Calculated properties

Crystal, Symmetry, Functional, net magnetic moment μ [μB/atom]
PbZr3Si4O16, P-4m2, r²SCAN+rVV10, 0.00